| Crystal | Case | Method | Remark | Energy above the polar Pca2_1 film [meV per formula unit] |
|---|---|---|---|---|
| La-substituted Pbca HfO<sub>2</sub> (antipolar orthorhombic), La/(all cations) = 6.25%, compensating O vacancy site fraction = 1.56% | on a (111) polar-phase template at +1% epitaxial strain, in its own energetically favored orientation, one Hf<sub>30</sub>La<sub>2</sub>O<sub>63</sub> quasirandom configuration | DFT (PBEsol) | not checked against measurements | -9.6 |
| polar orthorhombic HfO<sub>2</sub> with Ti substituting for 12.5% of the cations | on a (001) polar-phase template at 0% epitaxial strain, in its own energetically favored orientation, one Hf<sub>28</sub>Ti<sub>4</sub>O<sub>64</sub> quasirandom configuration | r2SCAN meta-GGA | not checked against measurements | 0.0 |